First-principles data

With PBEsol ΔSCF on r²SCAN+rVV10 geometries, we obtain for a surface N atom (bonded to H and Si, and to Hf of the adsorbate; accepting an H bond from N; 0.1 Å above the adsorbate-free surface's top heavy atom) beside the adsorbed product of the step N-Hf(NH2)(NEtMe)2* + NH3 → N-Hf(NH2)2(NEtMe)* + HNEtMe (earlier: Hf(NEtMe)4 binds at N-H and loses NEtMe as HNEtMe, then NH3 replaces the grafted group's NEtMe with NH2, releasing HNEtMe) on (0001)-oriented β-Si3N4 with surface concentrations of 6.0 × 10¹⁴ NH2/cm² and 6.0 × 10¹⁴ NH/cm² (coverage 0.67 per nm²) (remark: its lab check passed, but had no case like this; the product may have lower forms) an EB(N 1s) (adsorbate-free surface E_vac = 0, calibrated to one experimental line) of 400.49 eV and a N 1s core-level shift with respect to the substrate line of -0.06 eV.
With r²SCAN ΔSCF on r²SCAN+rVV10 geometries, we obtain for an N atom (bonded to 2 C and Si) of intact adsorbed SiH(NMe2)3 on bare alpha-Al2O3 (0001) (coverage 0.73 per nm²) (remark: its lab check passed, but had no case like this) an EB(N 1s) (adsorbate-free surface E_vac = 0, calibrated to one experimental line) of 404.80 eV.
With PBEsol ΔSCF on r²SCAN+rVV10 geometries, we obtain for an N atom (bonded to N and C, and to Hf of the surface) of intact adsorbed benzotriazole on amorphous HfO2 with 6.7 OH groups/nm² (coverage 0.84 per nm²) (remark: its lab check passed, but had no case like this; one small patch, and a learned potential made the glass) an EB(N 1s) (adsorbate-free surface E_vac = 0, calibrated to one experimental line) of 404.68 eV.
With HSE06 ΔSCF on r²SCAN+rVV10 geometries, we obtain for a surface N atom (bonded to 2 H and Al, and to Mo of the adsorbate; accepting an H bond from N, donating 2 H bonds to N; 0.2 Å above the adsorbate-free surface's top heavy atom) beside intact adsorbed MoO2Cl2 on AlN(0001) with 0.75 ML NH2 and 0.25 ML NH3 together capping every top Al atom (coverage 1.00 per nm²) (remark: its lab check passed, but had no case like this; the slab has an unscreened polarization field; the slab's own field lowers the top's lines by roughly 0.55 eV against the substrate's) an EB(N 1s) (adsorbate-free surface E_vac = 0, calibrated to one experimental line) of 401.89 eV and a N 1s core-level shift with respect to the substrate line of 1.13 eV.